At the HSE06 level, BaSr2Ag3P3 (P63/mmc) shows a calculated least direct gap of 0.97 eV.
At the HSE06 level, LiSiB (Pnma) shows a formation energy of -0.08 eV/atom.